DFT results

Task: estimate the DFT (r2SCAN) result for YAgS2 (space group P-421m).
Answer: mean polar LO phonon energy 37 meV

Task: estimate the DFT (r2SCAN) result for rubidium uranyl trinitrate (RbUO2(NO3)3) (space group R-3c).
Answer: energy above hull (E_hull) 0.0 meV/atom, cohesive energy E_c 4.53 eV atom⁻¹, D_calc 3.72 g/cm³ and DFT+SOC formation energy -1.291 eV atom⁻¹